Relaxed structures from a DFT study of Al substituting for Ni at the coincidence interface of Pnma NiSi(010) with Ta-terminated WC-type TaN(0001)

They can include metastable forms and reference structures, such as a clean host or a free molecule. Learned potentials proposed many of the starting structures, and made any amorphous part.

A periodic cell (AlN57Ni71Si72Ta76), relaxed in r2SCAN with the first 58 atoms held:
277
Lattice="5.1101 5.5699 0 -15.3303 11.1397 0 -0.7997 1.3897 23.2833" pbc="T T T"
Ni -5.706 10.782 0.133
Si 3.203 4.311 0.188
Ni 1.537 6.147 0.25
Si -11.714 9.911 0.244
Ni -13.407 11.469 0.21
Si -9.02 13.521 0.212
Ni -1.057 0.913 0.331
Si 0.641 2.353 0.281
Si -1.726 4.547 0.31
Si -9.802 7.371 0.289
Si -7.123 8.72 0.261
Ni -8.191 11.133 0.304
Ni -10.764 12.067 0.304
Ni -5.947 6.6 0.428
Ni -0.877 6.773 0.406
Si -4.217 8.342 0.368
Si -1.801 9.191 0.352
Ni -3.2 11.145 0.428
Ni -3.438 6.082 0.469
Si 0.846 8.458 0.471
N -1.903 2.437 19.924
N 2.139 5.364 19.903
N 0.242 7.666 19.917
N -12.416 11.509 19.925
N -9.488 11.824 19.906
N -6.497 12.125 19.926
N -14.309 13.854 19.919
N -11.359 14.149 19.904
N -8.415 14.457 19.9
N -10.294 16.795 19.917
N -3.801 4.75 19.964
N -0.84 5.051 19.951
N -5.695 7.109 19.98
N -2.747 7.384 19.996
N -10.554 9.184 19.959
N -7.588 9.476 19.951
N -4.634 9.766 19.971
N -1.7 10.045 20.001
N -3.565 12.411 19.983
Ta 1.862 7.042 21.324
Ta -7.904 11.197 21.326
Ta -9.766 13.466 21.331
Ta -0.34 1.745 21.382
Ta 0.819 4.392 21.363
Ta -4.139 6.348 21.449
Ta -1.116 6.737 21.421
Ta -5.986 8.781 21.414
Ta -0.087 9.301 21.376
Ta -4.951 11.445 21.409
Ta -12.706 13.131 21.354
Ta -6.839 13.784 21.362
Ta -11.604 15.769 21.408
Ta -8.736 16.132 21.385
Ta -2.147 4.115 21.474
Ta -7.13 6.185 21.466
Ta -8.928 8.512 21.467
Ta -3.072 9.076 21.471
Ta -10.824 10.837 21.452
Ni -10.793 14.213 1.738
Si -9.948 16.36 1.739
Si -7.142 12.461 1.812
Si -12.497 12.701 1.828
Ni -0.773 3.133 1.931
Ni 1.787 3.702 1.891
Si 0.148 5.326 1.918
Si 2.626 7.206 1.945
Si -9.845 10.747 1.916
Ni -8.21 14.816 1.861
Ni -10.766 8.615 1.969
Ni -3.249 3.882 2.147
Si -4.986 5.366 2.094
Si -7.454 6.956 2.125
Ni -5.754 8.597 2.13
Si -2.346 7.157 2.15
Ni -0.651 8.693 2.216
Ni -8.226 9.198 2.196
Si -4.847 10.781 2.184
Ni -3.185 9.298 2.262
Ni -0.744 0.919 3.439
Si 3.505 4.291 3.445
Si 0.949 2.411 3.531
Ni -13.482 11.377 3.503
Ni -10.897 12.087 3.491
Si -9.209 13.592 3.502
Ni 1.81 5.837 3.593
Si -11.777 9.886 3.577
Ni -8.35 11.408 3.632
Si -1.573 4.393 3.679
Ni -0.727 6.549 3.742
Si -9.292 7.974 3.728
Ni -3.304 5.872 3.773
Si -4.213 8.04 3.849
Si 0.947 8.05 3.767
Si -6.696 9.853 3.798
Ni -5.851 12.061 3.757
Ni -5.868 6.519 3.878
Si -1.591 9.908 3.882
Ni -3.309 11.377 3.851
Ni -10.846 14.181 5.147
Si -9.987 16.369 5.13
Ni -0.589 3.039 5.218
Ni 1.956 3.693 5.195
Si 2.856 7.097 5.197
Si -10.017 10.824 5.237
Si -12.514 12.647 5.165
Ni -8.304 14.863 5.227
Ni -3.133 3.739 5.347
Si 0.287 5.211 5.292
Ni -10.893 8.626 5.338
Si -7.469 12.687 5.317
Si -2.316 7.129 5.428
Ni -8.354 9.285 5.365
Si -4.844 5.223 5.461
Si -7.492 7.105 5.5
Ni -5.797 8.619 5.542
Ni -0.614 8.623 5.517
Ni -3.232 9.291 5.503
Si -4.946 10.796 5.476
Ni -0.675 0.928 6.812
Si 0.974 2.47 6.903
Ni 1.942 5.802 6.876
Ni -13.493 11.409 6.85
Ni -8.491 11.426 6.948
Ni -10.98 12.086 6.914
Si -9.317 13.64 6.902
Si -11.765 15.386 6.873
Si -1.476 4.316 6.954
Ni -0.615 6.475 6.963
Si 1.157 7.972 6.996
Si -11.81 9.873 6.997
Ni -3.191 5.799 7.075
Ni -5.845 6.48 7.105
Si -9.373 7.999 7.051
Si -6.864 9.898 7.139
Ni -3.351 11.355 7.141
Ni -5.95 12.09 7.098
Si -4.154 7.966 7.157
Si -1.638 9.887 7.172
Ni -0.456 8.482 8.479
Si -10.027 16.428 8.473
Ni -0.498 3.156 8.623
Ni 1.991 3.689 8.55
Si -4.768 5.07 8.608
Si 0.453 5.315 8.626
Si 2.998 6.998 8.571
Si -10.028 10.868 8.628
Si -12.553 12.62 8.586
Si -7.647 12.719 8.646
Ni -10.851 14.188 8.616
Ni -8.335 14.928 8.56
Ni -2.989 3.673 8.685
Si -2.205 7.044 8.742
Ni -5.814 8.622 8.664
Ni -8.454 9.159 8.711
Si -7.468 7.057 8.752
Ni -11.006 8.598 8.822
Ni -3.247 9.227 8.79
Si -4.981 10.854 8.768
Ni -13.681 11.477 10.211
Ni -0.361 6.68 10.262
Ni 2.081 5.668 10.369
Ni -3.024 5.755 10.436
Ni -11.101 12.125 10.372
Si 0.835 2.596 10.473
Si -1.054 4.558 10.519
Si -9.606 7.573 10.509
Si -12.065 9.931 10.527
Ni -3.082 11.281 10.459
Ni -6.403 11.919 10.505
Si -12.122 14.618 10.491
Si -9.512 14.725 10.508
Ni -1.832 2.416 10.616
Si 4.383 5.965 10.572
Si -4.096 7.839 10.562
Si 1.031 8.487 10.566
Al -1.604 8.871 10.554
Si -7.327 9.716 10.647
Ni -5.02 9.825 10.746
Ni -9.733 9.906 10.703
Si -8.798 12.164 10.652
Si -5.438 5.511 10.757
Ni -6.45 7.518 10.796
Ta -12.744 13.174 12.623
Ta -2.311 4.095 12.74
Ta 0.691 4.397 12.654
Ta -1.244 6.697 12.685
Ta 1.756 7.001 12.692
Ta -13.787 10.516 12.7
Ta -9.748 13.473 12.735
Ta -6.697 13.8 12.661
Ta -11.677 15.825 12.724
Ta -0.377 1.746 12.76
Ta -7.092 6.14 12.831
Ta -4.135 6.456 12.828
Ta -8.831 8.535 12.8
Ta -3.104 9.127 12.783
Ta -0.116 9.378 12.779
Ta -10.802 10.901 12.771
Ta -7.826 11.176 12.803
Ta -4.883 11.48 12.757
Ta -5.987 8.836 12.881
N -1.961 2.416 14.172
N 1.004 2.731 14.154
N -3.86 4.78 14.242
N -0.905 5.06 14.158
N 2.072 5.358 14.154
N -2.775 7.433 14.232
N 0.176 7.692 14.177
N -10.512 9.193 14.193
N -12.429 11.513 14.161
N -9.441 11.82 14.222
N -6.471 12.136 14.217
N -11.37 14.151 14.151
N -8.357 14.455 14.165
N -10.28 16.789 14.172
N -8.641 6.846 14.254
N -5.712 7.134 14.276
N -7.543 9.494 14.28
N -4.63 9.793 14.268
N -1.69 10.063 14.258
Ta -0.339 1.742 15.605
Ta -2.227 4.083 15.622
Ta 0.731 4.38 15.582
Ta -1.151 6.723 15.616
Ta 1.805 7.016 15.597
Ta -10.816 10.846 15.625
Ta -12.71 13.181 15.579
Ta -9.741 13.484 15.606
Ta -6.773 13.786 15.607
Ta -11.637 15.815 15.595
Ta -8.669 16.116 15.597
Ta -7.054 6.151 15.691
Ta -4.105 6.437 15.679
Ta -8.928 8.508 15.664
Ta -5.973 8.796 15.7
Ta -3.024 9.079 15.675
Ta -0.076 9.36 15.655
Ta -7.85 11.153 15.653
Ta -4.894 11.443 15.665
N 2.088 5.355 17.034
N -12.432 11.523 17.044
N -14.315 13.866 17.034
N -11.361 14.158 17.033
N -8.393 14.461 17.044
N -10.281 16.793 17.041
N -1.944 2.429 17.051
N -3.826 4.765 17.096
N -0.871 5.063 17.06
N -5.702 7.117 17.128
N -2.748 7.409 17.108
N 0.203 7.695 17.066
N -10.546 9.187 17.073
N -7.586 9.479 17.105
N -4.62 9.769 17.119
N -1.674 10.048 17.12
N -9.473 11.822 17.063
N -6.504 12.127 17.078
N -3.549 12.412 17.115
Ta -0.329 1.747 18.49
Ta -2.207 4.084 18.527
Ta 0.751 4.38 18.49
Ta -1.136 6.716 18.525
Ta 1.829 7.017 18.484
Ta -8.937 8.502 18.549
Ta -0.059 9.353 18.533
Ta -10.825 10.839 18.517
Ta -7.863 11.139 18.509
Ta -4.901 11.43 18.543
Ta -12.707 13.18 18.48
Ta -9.751 13.481 18.479
Ta -6.787 13.782 18.507
Ta -11.628 15.817 18.487
Ta -8.671 16.115 18.492
Ta -7.056 6.141 18.571
Ta -4.093 6.424 18.561
Ta -5.978 8.783 18.556
Ta -3.019 9.066 18.568

A periodic cell (AlN57Ni71Si72Ta76), relaxed in r2SCAN with the first 58 atoms held:
277
Lattice="5.1101 5.5699 0 -15.3303 11.1397 0 -0.7997 1.3897 23.2833" pbc="T T T"
Ni -5.706 10.782 0.133
Si 3.203 4.311 0.188
Ni 1.537 6.147 0.25
Si -11.714 9.911 0.244
Ni -13.407 11.469 0.21
Si -9.02 13.521 0.212
Ni -1.057 0.913 0.331
Si 0.641 2.353 0.281
Si -1.726 4.547 0.31
Si -9.802 7.371 0.289
Si -7.123 8.72 0.261
Ni -8.191 11.133 0.304
Ni -10.764 12.067 0.304
Ni -5.947 6.6 0.428
Ni -0.877 6.773 0.406
Si -4.217 8.342 0.368
Si -1.801 9.191 0.352
Ni -3.2 11.145 0.428
Ni -3.438 6.082 0.469
Si 0.846 8.458 0.471
N -1.903 2.437 19.924
N 2.139 5.364 19.903
N 0.242 7.666 19.917
N -12.416 11.509 19.925
N -9.488 11.824 19.906
N -6.497 12.125 19.926
N -14.309 13.854 19.919
N -11.359 14.149 19.904
N -8.415 14.457 19.9
N -10.294 16.795 19.917
N -3.801 4.75 19.964
N -0.84 5.051 19.951
N -5.695 7.109 19.98
N -2.747 7.384 19.996
N -10.554 9.184 19.959
N -7.588 9.476 19.951
N -4.634 9.766 19.971
N -1.7 10.045 20.001
N -3.565 12.411 19.983
Ta 1.862 7.042 21.324
Ta -7.904 11.197 21.326
Ta -9.766 13.466 21.331
Ta -0.34 1.745 21.382
Ta 0.819 4.392 21.363
Ta -4.139 6.348 21.449
Ta -1.116 6.737 21.421
Ta -5.986 8.781 21.414
Ta -0.087 9.301 21.376
Ta -4.951 11.445 21.409
Ta -12.706 13.131 21.354
Ta -6.839 13.784 21.362
Ta -11.604 15.769 21.408
Ta -8.736 16.132 21.385
Ta -2.147 4.115 21.474
Ta -7.13 6.185 21.466
Ta -8.928 8.512 21.467
Ta -3.072 9.076 21.471
Ta -10.824 10.837 21.452
Ni -10.794 14.229 1.737
Si -9.947 16.378 1.75
Si -7.113 12.468 1.804
Si -12.503 12.724 1.82
Ni -0.774 3.153 1.943
Ni 1.779 3.726 1.891
Si 0.143 5.349 1.931
Si 2.617 7.224 1.946
Si -9.827 10.764 1.92
Ni -8.208 14.838 1.854
Ni -10.746 8.632 1.97
Ni -3.243 3.902 2.14
Si -4.97 5.384 2.098
Si -7.434 6.974 2.122
Ni -5.73 8.619 2.121
Si -2.348 7.159 2.155
Ni -0.645 8.704 2.221
Ni -8.195 9.23 2.204
Si -4.819 10.804 2.178
Ni -3.17 9.311 2.255
Ni -0.758 0.954 3.434
Si 3.494 4.325 3.443
Si 0.931 2.459 3.545
Ni -13.482 11.421 3.509
Ni -10.884 12.124 3.475
Si -9.2 13.619 3.49
Ni 1.803 5.878 3.616
Si -11.764 9.932 3.555
Ni -8.315 11.438 3.632
Si -1.588 4.421 3.699
Si -9.253 8.001 3.725
Ni -3.301 5.89 3.809
Ni -0.725 6.58 3.751
Si 0.964 8.093 3.783
Si -6.646 9.881 3.793
Ni -5.809 12.087 3.755
Ni -5.84 6.545 3.875
Si -4.179 8.065 3.853
Si -1.57 9.939 3.868
Ni -3.273 11.402 3.853
Si -12.505 12.722 5.13
Ni -10.836 14.231 5.148
Si -10.017 16.41 5.114
Ni -0.609 3.094 5.24
Ni 1.947 3.754 5.212
Si 2.835 7.144 5.239
Si -9.975 10.871 5.215
Ni -8.301 14.915 5.187
Si 0.282 5.286 5.339
Ni -10.855 8.68 5.307
Ni -8.298 9.324 5.346
Si -7.43 12.763 5.274
Ni -3.154 3.774 5.423
Si -4.862 5.266 5.508
Si -7.426 7.134 5.498
Si -2.298 7.15 5.456
Ni -5.738 8.636 5.543
Ni -0.607 8.66 5.495
Ni -3.182 9.308 5.525
Si -4.882 10.803 5.457
Ni -0.681 0.976 6.826
Ni -13.511 11.452 6.753
Si 0.937 2.54 6.905
Ni 1.932 5.88 6.935
Si -11.81 9.979 6.906
Ni -8.384 11.476 6.882
Ni -10.954 12.178 6.874
Si -9.278 13.704 6.905
Si -11.769 15.447 6.885
Si -1.463 4.387 6.989
Ni -0.62 6.564 7.05
Si -9.296 8.041 6.995
Ni -5.862 12.123 7.037
Ni -3.216 5.846 7.107
Si 1.063 8.072 7.12
Si -6.749 9.935 7.126
Ni -3.288 11.399 7.134
Ni -5.824 6.522 7.187
Si -4.128 8.039 7.226
Si -1.589 9.88 7.223
Si -9.934 10.889 8.419
Si -9.984 16.435 8.443
Ni 1.986 3.75 8.542
Si -12.64 12.682 8.458
Si -7.512 12.802 8.548
Ni -8.262 14.993 8.545
Si 3.017 7.118 8.589
Ni -10.907 8.725 8.637
Ni -8.381 9.261 8.643
Ni -10.879 14.199 8.637
Ni -0.468 3.266 8.667
Ni -2.997 3.78 8.698
Si 0.493 5.429 8.749
Si -2.187 7.028 8.742
Si -4.815 5.233 8.818
Si -7.485 7.115 8.813
Ni -0.499 8.612 8.819
Ni -5.808 8.654 8.791
Si -4.907 10.914 8.75
Ni -3.207 9.295 8.899
Ni -13.514 11.441 10.181
Si -9.516 7.973 10.328
Ni -3.236 5.658 10.438
Ni 2.283 5.735 10.397
Ni -5.883 6.538 10.439
Ni -6.137 12.112 10.438
Si 0.893 2.501 10.458
Si -1.156 4.743 10.515
Si -11.944 9.699 10.543
Al -11.114 12.316 10.454
Si -9.494 14.714 10.481
Si -12.186 14.755 10.501
Ni 0.086 6.707 10.592
Si -4.245 7.952 10.593
Si -7.293 9.725 10.624
Si -1.548 10.026 10.61
Ni -9.589 10.353 10.561
Ni -3.273 11.588 10.582
Si -10.777 17.107 10.602
Ni -1.685 2.475 10.656
Si 1.202 8.74 10.655
Si -8.404 12.39 10.668
Ni -2.047 7.869 10.781
Ni -5.043 9.972 10.766
Ta 0.714 4.411 12.645
Ta -12.742 13.184 12.629
Ta 1.786 6.997 12.706
Ta -8.867 8.503 12.74
Ta -13.835 10.521 12.695
Ta -9.747 13.445 12.731
Ta -6.782 13.766 12.72
Ta -0.362 1.768 12.799
Ta -2.312 4.084 12.764
Ta -7.056 6.117 12.793
Ta -4.12 6.426 12.78
Ta -1.208 6.639 12.784
Ta -5.979 8.745 12.773
Ta -3.081 9.149 12.766
Ta -0.136 9.328 12.755
Ta -10.861 10.784 12.78
Ta -7.851 11.132 12.798
Ta -4.916 11.467 12.785
Ta -11.66 15.84 12.752
N -1.956 2.412 14.198
N 1.009 2.731 14.171
N -3.868 4.76 14.23
N -0.888 5.035 14.204
N 2.073 5.358 14.162
N -8.654 6.824 14.241
N -5.702 7.104 14.246
N -2.779 7.413 14.219
N 0.178 7.67 14.194
N -10.54 9.165 14.207
N -7.559 9.456 14.231
N -4.656 9.766 14.229
N -1.703 10.046 14.243
N -12.446 11.508 14.156
N -9.457 11.794 14.208
N -6.487 12.098 14.234
N -11.374 14.14 14.158
N -8.395 14.442 14.174
N -10.278 16.789 14.2
Ta -0.338 1.737 15.624
Ta -2.231 4.074 15.636
Ta 0.735 4.374 15.592
Ta -1.157 6.713 15.642
Ta 1.805 7.011 15.611
Ta -8.935 8.485 15.646
Ta -0.081 9.35 15.644
Ta -10.825 10.828 15.626
Ta -7.859 11.124 15.643
Ta -12.713 13.172 15.587
Ta -9.751 13.466 15.61
Ta -6.785 13.763 15.622
Ta -11.637 15.806 15.609
Ta -8.677 16.105 15.602
Ta -7.063 6.138 15.672
Ta -4.11 6.423 15.661
Ta -5.982 8.775 15.661
Ta -3.035 9.065 15.661
Ta -4.903 11.419 15.658
N 2.088 5.35 17.043
N -12.435 11.514 17.047
N -14.313 13.862 17.044
N -11.362 14.149 17.038
N -8.399 14.45 17.047
N -1.944 2.424 17.062
N -3.833 4.76 17.093
N -0.87 5.054 17.072
N -5.709 7.11 17.112
N -2.758 7.402 17.104
N 0.201 7.695 17.075
N -10.549 9.173 17.073
N -7.59 9.46 17.09
N -4.631 9.753 17.105
N -1.68 10.04 17.11
N -9.477 11.807 17.061
N -6.511 12.108 17.078
N -3.554 12.399 17.105
N -10.281 16.786 17.052
Ta -0.33 1.744 18.497
Ta -2.21 4.082 18.532
Ta 0.75 4.377 18.496
Ta -1.14 6.715 18.53
Ta 1.827 7.015 18.489
Ta -8.938 8.493 18.542
Ta -5.981 8.776 18.545
Ta -0.063 9.352 18.531
Ta -10.827 10.831 18.517
Ta -7.865 11.128 18.505
Ta -4.904 11.422 18.538
Ta -12.707 13.175 18.484
Ta -9.752 13.473 18.481
Ta -6.788 13.773 18.508
Ta -11.629 15.813 18.492
Ta -8.671 16.109 18.495
Ta -7.058 6.136 18.562
Ta -4.098 6.422 18.555
Ta -3.023 9.063 18.562

A periodic cell (AlN57Ni71Si72Ta76), relaxed in r2SCAN with the first 58 atoms held:
277
Lattice="5.1101 5.5699 0 -15.3303 11.1397 0 -0.7997 1.3897 23.2833" pbc="T T T"
Ni -5.706 10.782 0.133
Si 3.203 4.311 0.188
Ni 1.537 6.147 0.25
Si -11.714 9.911 0.244
Ni -13.407 11.469 0.21
Si -9.02 13.521 0.212
Ni -1.057 0.913 0.331
Si 0.641 2.353 0.281
Si -1.726 4.547 0.31
Si -9.802 7.371 0.289
Si -7.123 8.72 0.261
Ni -8.191 11.133 0.304
Ni -10.764 12.067 0.304
Ni -5.947 6.6 0.428
Ni -0.877 6.773 0.406
Si -4.217 8.342 0.368
Si -1.801 9.191 0.352
Ni -3.2 11.145 0.428
Ni -3.438 6.082 0.469
Si 0.846 8.458 0.471
N -1.903 2.437 19.924
N 2.139 5.364 19.903
N 0.242 7.666 19.917
N -12.416 11.509 19.925
N -9.488 11.824 19.906
N -6.497 12.125 19.926
N -14.309 13.854 19.919
N -11.359 14.149 19.904
N -8.415 14.457 19.9
N -10.294 16.795 19.917
N -3.801 4.75 19.964
N -0.84 5.051 19.951
N -5.695 7.109 19.98
N -2.747 7.384 19.996
N -10.554 9.184 19.959
N -7.588 9.476 19.951
N -4.634 9.766 19.971
N -1.7 10.045 20.001
N -3.565 12.411 19.983
Ta 1.862 7.042 21.324
Ta -7.904 11.197 21.326
Ta -9.766 13.466 21.331
Ta -0.34 1.745 21.382
Ta 0.819 4.392 21.363
Ta -4.139 6.348 21.449
Ta -1.116 6.737 21.421
Ta -5.986 8.781 21.414
Ta -0.087 9.301 21.376
Ta -4.951 11.445 21.409
Ta -12.706 13.131 21.354
Ta -6.839 13.784 21.362
Ta -11.604 15.769 21.408
Ta -8.736 16.132 21.385
Ta -2.147 4.115 21.474
Ta -7.13 6.185 21.466
Ta -8.928 8.512 21.467
Ta -3.072 9.076 21.471
Ta -10.824 10.837 21.452
Ni -10.795 14.236 1.742
Si -7.112 12.476 1.794
Si -12.502 12.733 1.813
Ni -8.21 14.846 1.849
Si -9.953 16.387 1.752
Ni -0.771 3.156 1.944
Ni 1.78 3.734 1.891
Si 0.144 5.353 1.935
Si 2.621 7.224 1.949
Si -9.832 10.772 1.922
Ni -10.746 8.638 1.969
Ni -3.24 3.903 2.14
Si -4.967 5.384 2.099
Si -7.435 6.98 2.12
Ni -5.732 8.622 2.126
Si -2.342 7.16 2.154
Ni -0.641 8.704 2.22
Ni -8.198 9.236 2.194
Si -4.816 10.806 2.177
Ni -3.167 9.312 2.255
Ni -0.751 0.964 3.448
Si 3.495 4.337 3.449
Si -11.768 9.95 3.545
Ni -13.484 11.434 3.495
Ni -10.888 12.14 3.475
Si -9.2 13.638 3.495
Si 0.935 2.471 3.551
Ni 1.806 5.885 3.623
Ni -8.319 11.452 3.618
Si -1.582 4.416 3.705
Si -9.249 8.008 3.722
Ni -5.812 12.098 3.747
Ni -3.294 5.891 3.806
Ni -0.719 6.58 3.756
Si -4.171 8.062 3.848
Si 0.966 8.098 3.789
Si -6.659 9.896 3.785
Ni -3.27 11.408 3.848
Ni -5.838 6.547 3.877
Si -1.564 9.942 3.867
Si -12.515 12.727 5.14
Ni -10.837 14.251 5.145
Si -9.994 16.431 5.134
Ni 1.948 3.76 5.222
Si 2.844 7.152 5.243
Si -9.975 10.89 5.208
Ni -8.287 14.943 5.189
Ni -0.598 3.099 5.259
Si 0.286 5.287 5.345
Ni -10.861 8.694 5.286
Si -7.443 12.774 5.269
Ni -3.144 3.78 5.426
Ni -8.313 9.337 5.353
Si -4.879 10.822 5.445
Si -4.85 5.27 5.506
Si -7.436 7.146 5.495
Si -2.291 7.153 5.458
Ni -5.736 8.648 5.516
Ni -0.604 8.669 5.504
Ni -3.18 9.317 5.509
Ni -0.672 0.986 6.839
Ni -13.485 11.48 6.82
Ni -10.946 12.204 6.839
Si 0.972 2.535 6.938
Ni 1.943 5.878 6.933
Si -11.785 10.01 6.897
Ni -8.42 11.527 6.902
Si -9.248 13.711 6.876
Si -11.766 15.445 6.889
Si -1.459 4.39 7.004
Si -9.339 8.075 7.006
Ni -5.89 12.161 7.019
Ni -3.203 5.851 7.12
Ni -0.604 6.568 7.053
Si 1.078 8.078 7.12
Si -6.766 9.971 7.057
Ni -3.311 11.405 7.124
Ni -5.809 6.54 7.174
Si -4.096 8.048 7.207
Si -1.589 9.908 7.226
Ni -8.362 9.388 8.507
Si -9.985 11.017 8.536
Ni -8.26 14.995 8.529
Si -9.979 16.46 8.461
Ni 2.025 3.718 8.577
Si 3.005 7.083 8.608
Si -7.514 7.282 8.629
Ni -10.911 8.809 8.632
Si -12.512 12.66 8.556
Si -7.498 12.805 8.616
Ni -10.797 14.22 8.593
Ni -0.474 3.252 8.674
Ni -3.002 3.775 8.713
Si 0.521 5.406 8.739
Si -2.164 7.085 8.723
Ni -5.78 8.668 8.738
Si -5.012 10.856 8.662
Si -4.79 5.287 8.837
Ni -0.468 8.642 8.806
Ni -3.187 9.307 8.902
Ni -13.597 11.477 10.188
Ni -11.055 12.184 10.348
Ni 2.299 5.605 10.422
Ni -3.12 5.71 10.398
Ni -6.005 6.659 10.388
Si 0.87 2.594 10.489
Si -1.075 4.693 10.536
Si -11.96 9.913 10.514
Al -3.335 11.651 10.547
Si -12.037 14.553 10.503
Si -9.407 14.735 10.48
Ni -1.766 2.461 10.649
Si 4.525 6.005 10.6
Ni 0.129 6.701 10.585
Si -4.206 7.92 10.569
Si -7.285 9.572 10.577
Ni -9.531 10.118 10.583
Ni -6.497 11.826 10.573
Si -8.737 12.29 10.626
Si -3.969 3.261 10.683
Si -10.286 7.985 10.689
Ni -4.982 9.968 10.697
Si -1.303 10.04 10.678
Ni -1.995 7.92 10.779
Ta -12.736 13.165 12.636
Ta 0.715 4.395 12.66
Ta 1.787 6.989 12.704
Ta -13.818 10.525 12.7
Ta -10.821 10.858 12.747
Ta -9.79 13.472 12.723
Ta -6.825 13.755 12.719
Ta -11.668 15.834 12.744
Ta -0.362 1.765 12.796
Ta -2.316 4.081 12.765
Ta -7.031 6.112 12.833
Ta -4.12 6.403 12.762
Ta -1.202 6.623 12.771
Ta -8.848 8.477 12.752
Ta -5.969 8.732 12.752
Ta -3.077 9.145 12.756
Ta -0.131 9.296 12.819
Ta -7.887 11.111 12.78
Ta -4.935 11.471 12.787
N -1.958 2.405 14.197
N 1.01 2.724 14.177
N -3.865 4.751 14.243
N -0.89 5.027 14.207
N 2.08 5.353 14.167
N -8.654 6.816 14.247
N -2.784 7.405 14.204
N 0.182 7.647 14.213
N -10.548 9.161 14.172
N -7.563 9.451 14.228
N -4.653 9.76 14.22
N -12.443 11.502 14.16
N -9.467 11.803 14.203
N -6.509 12.095 14.218
N -11.385 14.146 14.163
N -8.411 14.452 14.175
N -10.286 16.788 14.193
N -5.697 7.096 14.254
N -1.701 10.033 14.261
Ta -0.339 1.735 15.623
Ta -2.231 4.069 15.639
Ta 0.735 4.369 15.597
Ta -1.159 6.704 15.643
Ta 1.807 7.004 15.613
Ta -8.94 8.483 15.643
Ta -10.827 10.825 15.615
Ta -7.863 11.123 15.636
Ta -12.714 13.169 15.589
Ta -9.754 13.467 15.607
Ta -6.788 13.762 15.614
Ta -11.638 15.805 15.608
Ta -8.678 16.106 15.603
Ta -7.065 6.132 15.683
Ta -4.11 6.419 15.66
Ta -5.985 8.772 15.655
Ta -3.038 9.059 15.662
Ta -0.081 9.342 15.664
Ta -4.905 11.415 15.655
N 2.088 5.347 17.046
N -12.435 11.511 17.046
N -14.313 13.858 17.047
N -11.362 14.148 17.04
N -8.4 14.449 17.044
N -1.944 2.421 17.064
N -3.832 4.758 17.098
N -0.871 5.051 17.075
N -5.71 7.109 17.112
N -2.76 7.398 17.104
N 0.201 7.688 17.08
N -10.552 9.172 17.066
N -7.591 9.459 17.084
N -4.635 9.751 17.101
N -1.683 10.037 17.116
N -9.479 11.805 17.056
N -6.514 12.107 17.072
N -3.557 12.396 17.105
N -10.281 16.784 17.052
Ta -0.33 1.742 18.497
Ta -2.21 4.081 18.534
Ta 0.75 4.376 18.498
Ta -1.14 6.713 18.532
Ta 1.827 7.013 18.491
Ta -8.94 8.492 18.541
Ta -5.982 8.775 18.544
Ta -0.064 9.35 18.536
Ta -10.827 10.83 18.514
Ta -7.866 11.127 18.502
Ta -4.906 11.421 18.537
Ta -12.707 13.174 18.485
Ta -9.752 13.472 18.48
Ta -6.789 13.772 18.505
Ta -11.629 15.812 18.493
Ta -8.671 16.108 18.495
Ta -7.06 6.136 18.565
Ta -4.099 6.421 18.556
Ta -3.024 9.061 18.563
